Relaxed structures from a DFT study of OOH adsorbed on Ir(111) precovered with 1.9 (MeCp) per nm²

They can include metastable forms and reference structures, such as a clean host or a free molecule. Learned potentials proposed many of the starting structures, and made any amorphous part.

A slab (C18H21Ir150), relaxed in rev-vdW-DF2 with the first 100 atoms held:
189
Lattice="13.643 0 0 -6.8215 11.8152 0 0 0 27.5" pbc="T T F"
Ir 1.364 0.788 6
Ir 4.093 0.788 6
Ir 6.821 0.788 6
Ir 9.55 0.788 6
Ir 12.279 0.788 6
Ir 0 3.151 6
Ir 2.729 3.151 6
Ir 5.457 3.151 6
Ir 8.186 3.151 6
Ir 10.914 3.151 6
Ir -1.364 5.514 6
Ir 1.364 5.514 6
Ir 4.093 5.514 6
Ir 6.822 5.514 6
Ir 9.55 5.514 6
Ir -2.729 7.877 6
Ir 0 7.877 6
Ir 2.729 7.877 6
Ir 5.457 7.877 6
Ir 8.186 7.877 6
Ir -4.093 10.24 6
Ir -1.364 10.24 6
Ir 1.364 10.24 6
Ir 4.093 10.24 6
Ir 6.822 10.24 6
Ir 0 0 8.228
Ir 2.729 0 8.228
Ir 5.457 0 8.228
Ir 8.186 0 8.228
Ir 10.914 0 8.228
Ir -1.364 2.363 8.228
Ir 1.364 2.363 8.228
Ir 4.093 2.363 8.228
Ir 6.822 2.363 8.228
Ir 9.55 2.363 8.228
Ir -2.729 4.726 8.228
Ir 0 4.726 8.228
Ir 2.729 4.726 8.228
Ir 5.457 4.726 8.228
Ir 8.186 4.726 8.228
Ir -4.093 7.089 8.228
Ir -1.364 7.089 8.228
Ir 1.364 7.089 8.228
Ir 4.093 7.089 8.228
Ir 6.821 7.089 8.228
Ir -5.457 9.452 8.228
Ir -2.729 9.452 8.228
Ir 0 9.452 8.228
Ir 2.729 9.452 8.228
Ir 5.457 9.452 8.228
Ir 0 1.575 10.456
Ir 2.729 1.575 10.456
Ir 5.457 1.575 10.456
Ir 8.186 1.575 10.456
Ir 10.914 1.575 10.456
Ir -1.364 3.938 10.456
Ir 1.364 3.938 10.456
Ir 4.093 3.938 10.456
Ir 6.822 3.938 10.456
Ir 9.55 3.938 10.456
Ir -2.729 6.301 10.456
Ir 0 6.301 10.456
Ir 2.729 6.301 10.456
Ir 5.457 6.301 10.456
Ir 8.186 6.301 10.456
Ir -4.093 8.665 10.456
Ir -1.364 8.665 10.456
Ir 1.364 8.665 10.456
Ir 4.093 8.665 10.456
Ir 6.821 8.665 10.456
Ir -5.457 11.027 10.456
Ir -2.729 11.027 10.456
Ir 0 11.027 10.456
Ir 2.729 11.027 10.456
Ir 5.457 11.027 10.456
Ir 1.364 0.788 12.684
Ir 4.093 0.788 12.684
Ir 6.821 0.788 12.684
Ir 9.55 0.788 12.684
Ir 12.279 0.788 12.684
Ir 0 3.151 12.684
Ir 2.729 3.151 12.684
Ir 5.457 3.151 12.684
Ir 8.186 3.151 12.684
Ir 10.914 3.151 12.684
Ir -1.364 5.514 12.684
Ir 1.364 5.514 12.684
Ir 4.093 5.514 12.684
Ir 6.822 5.514 12.684
Ir 9.55 5.514 12.684
Ir -2.729 7.877 12.684
Ir 0 7.877 12.684
Ir 2.729 7.877 12.684
Ir 5.457 7.877 12.684
Ir 8.186 7.877 12.684
Ir -4.093 10.24 12.684
Ir -1.364 10.24 12.684
Ir 1.364 10.24 12.684
Ir 4.093 10.24 12.684
Ir 6.822 10.24 12.684
Ir -0.001 0.006 14.903
Ir 10.911 0.018 14.917
Ir 1.355 2.358 14.902
Ir 4.102 2.356 14.903
Ir 6.816 2.359 14.903
Ir 9.559 2.356 14.907
Ir 12.275 2.363 14.913
Ir -2.72 4.714 14.902
Ir -0.016 4.716 14.91
Ir 2.73 4.723 14.892
Ir 5.456 4.739 14.909
Ir 8.184 4.733 14.905
Ir -1.369 7.089 14.893
Ir 1.364 7.089 14.893
Ir 4.109 7.081 14.903
Ir 6.819 7.092 14.912
Ir 9.539 7.085 14.905
Ir 5.472 9.447 14.909
Ir 8.173 9.449 14.912
Ir -2.731 9.465 14.907
Ir -0.005 9.471 14.901
Ir 2.73 9.454 14.894
Ir -4.08 11.803 14.916
Ir -1.367 11.813 14.915
Ir 1.354 11.809 14.908
Ir 9.526 3.95 17.045
Ir -1.366 8.625 17.047
Ir 4.056 8.676 17.044
Ir 2.709 1.595 17.055
Ir 8.194 1.585 17.051
Ir 4.072 3.937 17.074
Ir 6.824 3.916 17.056
Ir 1.395 3.958 17.056
Ir -2.721 6.317 17.064
Ir 0.004 6.325 17.078
Ir 2.707 6.295 17.069
Ir -4.081 8.664 17.055
Ir 1.379 8.651 17.069
Ir -5.467 11.036 17.071
Ir 2.726 11.003 17.073
Ir 5.455 11.014 17.054
Ir 0.023 1.563 17.154
Ir 5.456 1.603 17.165
Ir 8.21 6.285 17.165
Ir 10.898 1.558 17.276
Ir -1.352 3.97 17.264
Ir 5.432 6.281 17.265
Ir 6.826 8.691 17.27
Ir -2.754 11.025 17.27
Ir 0.027 11.02 17.267
C 5.458 1.015 19.221
C -0.469 1.848 19.212
C 7.692 6.581 19.218
C 4.279 0.081 19.265
C 6.647 0.094 19.261
C 11.776 1.294 19.261
C 10.818 2.367 19.309
C -0.669 3.337 19.254
C -2.071 3.652 19.307
C 6.295 6.023 19.26
C 5.332 7.089 19.301
C 7.484 8.071 19.261
C 6.079 8.377 19.303
C -2.094 10.531 19.305
C -0.605 10.538 19.303
H 11.589 0.302 19.679
H 3.327 0.413 19.683
H 7.599 0.438 19.672
H 0.11 3.989 19.656
H -2.479 4.559 19.749
H 6.109 5.031 19.676
H 4.334 7.003 19.734
H 8.254 8.723 19.68
H 5.657 9.281 19.745
H -2.657 9.705 19.741
H -0.027 9.721 19.737
H 9.827 2.287 19.759
H 0.658 0.196 20.052
H 1.502 1.765 20.096
H 4.592 2.816 20.067
H 6.373 2.759 20.113
H 8.76 4.918 20.097
H 9.672 6.45 20.087
C 0.522 1.278 20.208
C 5.459 2.155 20.222
C 8.672 6.008 20.222
H 0.167 1.443 21.243
H 5.422 1.762 21.256
H 8.334 6.215 21.255
